According to DD-RSH-CAM, a Cd_Ga center in Ga3AlP4 (P-43m) (an ordered alloy) (remark: this charge state isn't settled) has a nearest-neighbor Cd-P distance (charge state 0) of 2.48 Å, an off-centre displacement of the Cd atom at charge 0 of 0.04 Å, a nearest-neighbor Cd-P distance (charge state -1) of 2.50 Å and an off-centre displacement of the Cd atom at charge -1 of 0.00 Å.